First-principles data

| compound | space group | theory | remark | result |
|---|---|---|---|---|
| Pd2Ag6Au | P42/mnm | r2SCAN meta-GGA | - | modulus of the gold nuclear quadrupole coupling e²Qq/h 95.9 MHz; highest ν_NQR(Au) 48.0 MHz |
| GaP1−xSbx (x = 0.4375)/Ge1−xSnx (x = 0.03125) heterostructure, (110) orientation, at the in-plane lattice constant of Ge | - | HSE06 + spin-orbit coupling | this method failed a lab check: barrier for electrons | conduction band discontinuity ΔEc (positive if higher in Ge0.96875Sn0.03125) -0.349 eV |
| SrIrF6 | P-1, No. 2 | r2SCAN meta-GGA | - | magnitude of the Ir spin magnetic moment with spin-orbit coupling 0.09 Bohr magnetons; total spin magnetic moment with spin-orbit coupling 0.17 μB per formula unit |
| Cu2Au2Ge | C2/m, No. 12 | r2SCAN meta-GGA | - | modulus of the gold nuclear quadrupole coupling e²Qq/h 153 MHz; highest ν_NQR(Au) 80.0 MHz |
| Mg2PtAg | Pmmm, No. 47 | r2SCAN meta-GGA | - | asymmetry parameter of the electric field gradient at Mg 0.06; Vzz at the Pt nucleus -7.07 ×10²¹ V/m²; asymmetry parameter of the electric field gradient at Pt 0.92 |
| NiIrPt2 | R3m, No. 160 | r²SCAN + spin-orbit coupling | - | anisotropy constant K -1.93 MJ/m³; magnetocrystalline energy -0.68 meV per magnetic atom |
| Ba8IrAg2 | C2/m, No. 12 | r²SCAN+rVV10 | - | Vzz at the Ir nucleus -4.65 ×10²¹ V/m²; asymmetry parameter of the electric field gradient at Ir 0.61; modulus of the iridium nuclear quadrupole coupling e²Qq/h 91.8 MHz; highest ν_NQR(Ir) 48.7 MHz |
| La3Pt2Si4 | C2/m, No. 12 | r2SCAN meta-GGA | - | Vzz at the Pt nucleus 33.2 ×10²¹ V/m²; asymmetry parameter of the electric field gradient at Pt 0.02 |